Simulation summary

At the r²SCAN+rVV10 level, a surface Ga atom (bonded to 3 N, and to Cl of the adsorbate; 0.1 Å below the adsorbate-free surface's top heavy atom) beside reacted SiH2Cl2 (split into ClH2Si (on Ga and N) and Cl (on Ga)) on clean GaN(10-10) slab (adsorbed at a surface density of 1.01 × 10¹⁴ per cm²) (remark: other products may be lower) shows a distance from Ga to its nearest bonded N neighbour of 1.82 Å, a longest Ga–N bond of 1.93 Å and a r(Ga_surf–Cl_ads) of 2.39 Å.